First-principles data

compound	functional	remark	result
volume diffusion of Ru in fcc Rh	RPBE	the same calculation in r2SCAN missed its lab check; not relaxed in its magnetic state	activation energy including any defect formation 3.76 eV
grain-boundary diffusion of W in the bcc Mo Σ13 (510)[001] symmetric tilt boundary	DFT (PBEsol)	the same calculation in r2SCAN missed its lab check	activation energy including any defect formation (along [001]) 2.62 eV; activation energy including any defect formation (along [1-50]) 4.23 eV
W diffusion in bulk hcp Ru	DFT (PBEsol)	the same calculation in r2SCAN missed its lab check	activation energy including any defect formation 5.56 eV